DFT results

r²SCAN+D3(BJ) predicts that Ga8TeSe7 [P3m1] (+1.5% uniaxial strain along [11-20]) has a strain energy of 1.573 meV/atom and a uniaxial stress σ (positive in tension) of 1.299 GPa.

DFT-r2SCAN predicts that layered perovskite strontium orthotitanate (+0.75% shear strain between [001] and [110]) has a strain energy of 0.173 meV/atom and a shear stress σs of 0.544 GPa.

DFT-r2SCAN gives Al2BP3 [Imm2, #44] (+2.25% biaxial strain in the (001) plane, other dimensions held) a strain energy of 12.49 meV/atom and a direction-averaged in-plane stress σip (positive for tension) of 4.970 GPa.

DFT-r2SCAN gives CsPdBr3 [C2/m, #12] (+4.5% biaxial strain in the (100) plane) a strain energy of 4.542 meV/atom and a direction-averaged in-plane stress σip (positive for tension) of 0.369 GPa.